Simulation summary

| crystal | space group | system | theory | calculated band gap Eg [eV] |
|---|---|---|---|---|
| SrAu2SnS4(100) surface | #23 | 6.5-Å-thick slab | HSE06 | 3.30 |